DFT results

ordered Sn₀.₅Si₀.₅O₂ in P2, no. 3 / WC / calculated energy band gap 2.7 eV
ordered Si₀.₇₅Ge₀.₂₅O₂ in P3m1, no. 156 / GGA-PBE (remark: doubtful: it includes the strain energy of another functional's geometry) / energy relative to the composition-weighted average of SiO₂ and GeO₂ in their P63/mmc forms 11.98 meV atom⁻¹
Si5GeN8 in I-4 / WC (remark: doubtful: it includes the strain energy of another functional's geometry) / formation energy from the elements -0.9 eV atom⁻¹
TiSiC₂ in P3m1, no. 156, N replacing C (N_C) (next to 1 Si and 3 Ti), -1.5% biaxial strain in the (0001) plane (indexed on the ordered cell), 1 in 16 / GGA-PBEsol / total magnetic moment per cell 0.990 μ_B / largest local magnetic moment (spin contribution) 0.117 μ_B